## Ga8AsN7 (space group #156)
DD-r²SCANH results
computed band gap: 1.68 eV

## Ga3In3Sb2P4 (space group #8), +0.8% biaxial strain in the (001) plane
HSE results
computed band gap: 0.72 eV

## pyrite-type GeN2 (space group #205), at 10 GPa
HSE results
computed band gap: 4.25 eV

## AlGa3PAs3 (space group #160), at 2 GPa
v2-sregTM results
computed band gap: 1.45 eV

## TaAgZnIn (space group P4mm), on the lattice of ZrAgZnIn
HSE results
computed band gap: 0.00 eV

## Sn3GeSe4 (space group #8)
LC-ωPBE results
computed band gap: 4.93 eV

## HgSrCs2Cl6 (space group #225)
TASK results
computed band gap: 4.10 eV

## yttrium oxyorthogermanate (Y2GeO5) (space group #36), -1% biaxial strain in the (001) plane
SCAN0 results
computed band gap: 4.85 eV

## Bi2K5Cs (space group #156)
HSE03 results
computed band gap: 0.28 eV

## PtPdTe2 (space group #47)
HSE results
computed band gap: 0.00 eV

## AuCuBa2O4 (space group #123), -2% biaxial strain in the (100) plane
HSE results
computed band gap: 0.00 eV

## Sr3As2O8 (space group #166)
PBE0 results
computed band gap: 6.87 eV

## Zn5SeTe4 (space group #82)
GW (G₀W₀@r²SCAN) results
computed band gap: 2.39 eV

## Pt2BaAs (space group #122), at 0.5 GPa
HISS results
computed band gap: 0.00 eV

## AlIn3O6 (space group #187)
GW (G₀W₀@HSE06) results
computed band gap: 3.35 eV

## InAl5As3P3 (space group P3m1), -3% biaxial strain in the (0001) plane
DD-r²SCANH results
computed band gap: 1.08 eV

## In3PtLa4 (space group #25), on the lattice of La4NiIn3
r²SCAN+rVV10 results
computed band gap: 0.00 eV

## PbCl4 (space group I-42m), at 3 GPa
PBEsol+D3(BJ) results
computed band gap: 0.63 eV

## MoSrSe4 (space group #88)
evGW@r²SCAN results
computed band gap: 1.61 eV

## WNb (space group #227)
HSEsol results
computed band gap: 0.00 eV

## Cd2Zn4Se4STe (space group P1)
HSE results
computed band gap: 2.13 eV

## Mg2Cd3Se5 (space group I-4m2), +1% biaxial strain in the (001) plane
HSE results
computed band gap: 2.24 eV

## La6IrO12 (space group R-3), +1.6% uniaxial strain along [0001]
r²SCANh results
computed band gap: 2.03 eV

## InScY2N4 (space group #65), at 2.5 GPa
v2-sregTM results
computed band gap: 0.97 eV